Simulation summary

When diffusion of the pair of substitutional Si and a vacancy on Ni sites along the Σ7 (321)[-111] symmetric tilt grain boundary in CsCl-type NiAl is calculated with RPBE (remark: not checked against measurements; a path might leave an antisite behind; the defect's lowest form includes an antisite, and might come apart), the migration barrier along the easiest direction, referenced to bulk is -0.33 eV and the migration barrier in the easiest direction minus the bulk's, plus the segregation energy is -1.47 eV.

When diffusion of the B interstitial or interstitialcy along the Σ19 (331)[1-10] symmetric tilt grain boundary in diamond-cubic Si (charge 0) is calculated with r²SCAN (remark: not checked against measurements; a filled level lies in the conduction band, so the defect's own charge may not be the cell's), the migration barrier along the easiest direction, referenced to bulk is 0.77 eV and the migration barrier in the easiest direction minus the bulk's, plus the segregation energy is -0.25 eV.